Calculations on the reaction Ru(C2H5)Cp(CO)2* → Ru(cyclo[CCHCHCHCH])(C2H5)(CO)2* + H* on Ru(0001) precovered with 7.5 CO per nm² (1.59 nm² cell) with harmonic transition-state theory on rev-vdW-DF2 (remark: this method missed its lab check on clean surfaces' barriers; may be too fast, as any rise to the separated fragments isn't counted) yield a log10(k_f/s⁻¹) at 200 °C of 8.3, a log10(k_f/s⁻¹) at 300 °C of 9.1, a log10(k_f/s⁻¹) at 400 °C of 9.6 and a base-10 logarithm of the reaction probability per incident gas molecule at 300 °C, if not blocked by the layer of 0.0.
Calculations on the reaction Ir(EtCp)(cod)* + O* → Ir(EtCp)* + cyclo[CH(O)CH2CH2CHCHCH2CH2CH]* on Ir(111) precovered with 5.0 O per nm² (1.61 nm² cell, cod: 1,5-cyclooctadiene) with harmonic transition-state theory on optB88-vdW//rev-vdW-DF2 (remark: the same calculation in rev-vdW-DF2 missed its lab check on clean surfaces' barriers; DFT didn't follow the whole path; may be too fast, as any rise to the separated fragments isn't counted) yield a log₁₀(k_1/s⁻¹), forward step, per site with θ = 1 for each adsorbed reactant, T = 200 °C of -7.3, a log₁₀(k_1/s⁻¹), forward step, per site with θ = 1 for each adsorbed reactant, T = 300 °C of -3.5 and a log₁₀(k_1/s⁻¹), forward step, per site with θ = 1 for each adsorbed reactant, T = 400 °C of -0.9.
Calculations on the dissociation of adsorbed CH3CH2OH into adsorbed CH3CH2O and H on CH2CHCH2-precovered Rh(111) (3.0 CH2CHCH2 per nm²) (1.01 nm² cell) with harmonic transition-state theory on rev-vdW-DF2 (remark: this method missed its lab check on clean surfaces' barriers) yield a log10(k_f/s⁻¹) at 200 °C of 7.0, a log10(k_f/s⁻¹) at 300 °C of 7.9, a log10(k_f/s⁻¹) at 400 °C of 8.5 and a log10(k_rev/s⁻¹) at 300 °C, per site at unit coverages of 6.7.
With harmonic transition-state theory on RPBE//rev-vdW-DF2, we obtain for the reaction (CH3)3CNH2* → (CH3)3CNH* + H* on Mo(110) precovered with 1.7 PhEt per nm² (1.75 nm² cell, PhEt: ethylbenzene) (remark: the barrier may be too high, as the path starts above the reactants' lowest state; the layer rearranges into a higher form than its reference, and a lower one may exist; the search may have missed a lower arrangement of the layer; may be too fast, as any rise to the separated fragments isn't counted) a log10(k_f/s⁻¹) at 200 °C of 1.8, a log10(k_f/s⁻¹) at 300 °C of 3.7 and a log10(k_f/s⁻¹) at 400 °C of 5.1.